First-principles data

| Compound | Space group | System | Method | Average volume per atom [Å³ per atom] |
|---|---|---|---|---|
| TiSnS4 | Imma, orthorhombic | -1.5% (001) biaxial strain | PET-OMAD-S (machine-learned potential) | 20.7 |
| WMoS3Se | P3m1, trigonal | - | PBE+D3(BJ) | 17.9 |